At the rev-vdW-DF2//r²SCAN+rVV10 level, the reaction Si2Cl6 → SiCl3* + SiCl3* (dissociative adsorption; SiCl3 = trichlorosilyl) on clean anatase (101) face of TiO₂ (periodic cell with a 1.16 nm² cross section) (remark: r2SCAN+rVV10 missed its lab check on barriers) shows an E(TS) − E(adsorbed reactants) of 1.15 eV, a ΔE_TS (vs. separated reactants) of 0.48 eV, a backward energy barrier of 1.18 eV and an overall energy barrier (largest rise from any state to a subsequent one) of 1.15 eV. At the RPBE//r²SCAN+rVV10 level, the reaction O-H* + AlMe3 → O-AlMe2* + CH4 (first ligand exchange) on α-cristobalite SiO₂(101) with 2.4 OSiMe3 and 2.4 OH per nm² (periodic cell with a 1.63 nm² cross section) (remark: r2SCAN+rVV10 missed its lab check on barriers) shows an E(TS) − E(adsorbed reactants) of 0.43 eV, a ΔE_TS (vs. separated reactants) of 1.40 eV and a reverse barrier height measured from the adsorbed product state of 1.59 eV. At the r²SCAN+rVV10 level, the reaction O-H* + Si3H8 → O-SiH2(SiH3)* + SiH4 (first ligand exchange) on hydroxylated α-Al2O3(0001), with 15.3 bridging OH per nm² (1.37 nm² cell) (remark: this method missed its lab check on barriers) shows an E(TS) − E(adsorbed reactants) of 1.53 eV, a ΔE_TS (vs. separated reactants) of 0.99 eV, a reverse barrier height measured from the adsorbed product state of 0.82 eV and an overall barrier E_b (biggest climb from any state to a downstream state, up to and including desorption) of 1.53 eV. At the rev-vdW-DF2//r²SCAN+rVV10 level, the etch step (*Ge)SiCl3 + HF(g) + H2O(g) → *GeH + H2O(g) + SiCl3F(g) (HF breaking the last Si-Ge back bond, with H2O as the proton's relay) on Ge(111) surface with each topmost Ge atom bonded to one H atom (periodic slab with a lateral area of 1.25 nm²) (remark: r2SCAN+rVV10 missed its lab check on barriers) shows an E(TS) − E(adsorbed reactants) of 1.50 eV, a ΔE_TS vs. isolated reactants of 0.74 eV and an activation energy of the reverse reaction starting from the adsorbed products of 1.80 eV. According to HSE06-D3(BJ)//r²SCAN+rVV10, the etch step *ZrBr + HBr(g) → *ZrBr-Br + H (on 1 O), where Br is shared with Zr (HBr splitting its H-Br bond; once the site has reacted with 1 HBr) on clean m-ZrO₂ (001) surface (periodic slab with a lateral area of 1.07 nm²) (remark: not checked against measurements; a lower path may exist; the saddle may be that of another motion; the surface is metastable, as it has a lower form) has an E(TS) − E(adsorbed reactants) of 0.21 eV, a ΔE_TS vs. isolated reactants of -0.34 eV, an energy barrier for the reverse reaction of 1.14 eV and an overall energy barrier (largest rise from any state to a later one) of 0.21 eV. According to RPBE//r²SCAN+rVV10, the etch step (*GeH)(*Si)2Si(OH) + HF(g) + HF(g) → (*GeH)(*Si)2SiF + HF(g) + H2O(g) (HF replacing OH, with a second HF as the proton's relay) on (100) surface of Si₀.₅Ge₀.₅ whose dimers each carry OH on silicon and H on germanium, on alternate sides of the row (Si site, nearest neighbors before the step: O 1.66 Å, Si 2.35 Å, Si 2.36 Å, Ge 2.47 Å, bond broken: 1.66 Å, cell area: 1.22 nm²) (remark: r2SCAN+rVV10 missed its lab check on barriers; one random arrangement of the alloy) has an E(TS) − E(adsorbed reactants) of 1.04 eV, a ΔE_TS vs. isolated reactants of 0.36 eV, an activation energy of the reverse reaction starting from the adsorbed products of 0.97 eV and a max(E_later − E_earlier) over all pairs of states on the reaction pathway, desorption included of 1.04 eV. At the rev-vdW-DF2//r²SCAN+rVV10 level, the reaction O-AlMe(OiPr)* + H2O → O-Al(OH)(OiPr)* + CH4 (co-reactant's ligand exchange; following O-H* + AlMe2(OiPr) → O-AlMe(OiPr)* + CH4; the grafted Al is bonded to two O and one OH of the surface) on hydroxylated monoclinic HfO₂ (001) with a bridging OH density of 7.6 nm⁻² (periodic cell with a 1.06 nm² cross section) (remark: r2SCAN+rVV10 missed its lab check on barriers; the barrier may be largely the molecule's release from another site) shows an E(TS) − E(adsorbed reactants) of 1.11 eV, a ΔE_TS (vs. separated reactants) of 0.12 eV and a reverse barrier height measured from the adsorbed product state of 1.88 eV. At the HSE06-D3(BJ)//r²SCAN+rVV10 level, the reaction O-MoF5* + H2O → O-MoF4(OH)* + HF (co-reactant's ligand exchange; following O-H* + MoF6 → O-MoF5* + HF; the grafted Mo is bonded to one O and one OH of the surface) on a-InGaZnO₄ surface, OH coverage 6.9 nm⁻² (1.16 nm² slab cell) (remark: r2SCAN+rVV10 missed its lab check on barriers; a higher saddle may lie on the way; one patch of a glass that a learned potential made; the saddle may be that of another motion) shows a surface reaction barrier from the adsorbed reactant, E_act of 0.46 eV, an energy of the transition state above the separated reactants of -0.39 eV, a reverse reaction barrier relative to the adsorbed product state of 0.43 eV and a max(E_j − E_i) over all states i and later states j of the reaction path, including the desorbed state of 0.79 eV. At the rev-vdW-DF2//r²SCAN+rVV10 level, the reaction B2H6 → H* + B2H5* (dissociative adsorption) on bare Al(111) surface (1.10 nm² slab cell) (remark: r2SCAN+rVV10 missed its lab check on barriers) shows a surface reaction barrier from the adsorbed reactant, E_act of 1.06 eV, an energy of the transition state above the separated reactants of 0.84 eV, an activation energy for the back reaction of 0.30 eV and an overall energy barrier (largest rise from any state to a later one) of 1.06 eV. At the rev-vdW-DF2//r²SCAN+rVV10 level, the ligand transfer F* + SiCl(CH3)3 → Cl* + SiF(CH3)3, which hands Cl to a top Zn atom (originally bonded to 5 F) on ZnF₂ surface with (110) orientation (lateral cell area of 1.65 nm²) (remark: r2SCAN+rVV10 missed its lab check on barriers) shows a forward activation barrier starting from the adsorbed reactant of 0.86 eV, a ΔE_TS (relative to the separated reactants) of -0.03 eV and an activation energy of the reverse reaction, measured from the adsorbed products of 0.94 eV. At the r²SCAN+rVV10 level, the reaction O-Y(MeCp)2* + H2O → O-Y(MeCp)(OH)* + MeCpH (co-reactant's ligand exchange; following O-H* + Y(MeCp)3 → O-Y(MeCp)2* + MeCpH; the grafted Y is bonded to one O and one OH of the surface) on OH-covered bixbyite Y₂O₃(111), bridging OH site density 3.1 per nm² (1.94 nm² slab cell) (remark: this method missed its lab check on barriers; the barrier may be largely the molecule's release from another site) shows a surface reaction barrier from the adsorbed reactant, E_act of 1.06 eV, an energy of the transition state above the separated reactants of -0.02 eV and a reverse reaction barrier relative to the adsorbed product state of 0.24 eV. According to HSE06-D3(BJ)//r²SCAN+rVV10, the etch step (*Si)2CH2 + H(g) → (*Si)CH3 + *Si• (H• breaking the C-Si back bond, from the C side; once the site has reacted with 1 H2) on H-terminated 4H-SiC(0001̄) (one H per surface C atom) (periodic slab with a lateral area of 0.98 nm²) (remark: this method missed its lab check on barriers; a lower path may exist; for an etchant aimed at that atom, though a free one may go elsewhere; on the hexagonally stacked one of this polytype's two terraces; semilocal DFT tends to lower or remove radicals' barriers) has an E(TS) − E(adsorbed reactants) of 0.41 eV, a ΔE_TS vs. isolated reactants of 0.38 eV, an energy barrier for the reverse reaction of 1.88 eV and an overall energy barrier (largest rise from any state to a later one) of 0.41 eV.